formula, symmetry, system, method, remark, result
LaHCl2, #194, "neutral La monovacancy (VLa), 32-atom cell", r2SCAN+D3(BJ), -, total spin moment m_s of the cell 1 μ_B
CrGaAl2, #139, "neutral Cr-on-Ga antisite defect (CrGa), 32-atom cell", DFT (r2SCAN), -, average displacement of first-nearest-neighbor atoms away from the defect site -0.007 Å; maximum host-atom displacement 0.057 Å
ordered Cu2HgSnSe0.5S0.5Te3, #8, -, DFT (r2SCAN), -, mixing energy relative to Cu2HgSnSeTe3 and Cu2HgSnSTe3 in the Cm structure 0.725 meV per atom
Zr4Ag3AuZn8, #44, -, PET-OMAD-S (machine-learned potential), -, mean atomic volume 16 Å^3/atom
Cu2CdGeTe4, #42, -, ωB97X, -, calculated energy gap 4.6 eV
LaFe2Si, R3m, "(11-20) surface, 5.9 Å film", DFT-PBEsol, -, WF 3.7 eV
Ni4Al, #12, "Sn-on-Al substitution (SnAl), 1 in 6", DFT-PBEsol, -, N(E) within ~0.4 eV of E_F 1.311 states/eV per atom
Rh3In, #59, -, r2SCAN+D3(BJ), -, E_f -0.2 eV/atom
Mn3FeCo2Ni10, #69, "Ti-on-Mn substitution (TiMn) (site 1 of 2), 1 in 6", DFT (r2SCAN), doubtful, N(E) within ~0.4 eV of E_F 0.614 states/eV per atom; spin polarisation near the Fermi level -32.99 %; total spin moment m_s of the cell 40.62 μ_B; largest single-site spin moment (m_max) 3.584 μ_B
Hf2SnSe6, -, "V substituting for Sn in a sheet, 1 in 4", DFT (LDA), -, ionization potential 6.1 eV
WC-type hafnium monosulfide, #187, -, hybrid DFT (HSE06), doubtful: it includes the strain energy of another functional's geometry, E_f -1.7 eV/atom
NiBi2F8, -, "neutral Bi monovacancy (VBi) in a sheet, 33-atom cell", BEEF-vdW, doubtful, E_vac − E_CBM 8.1 eV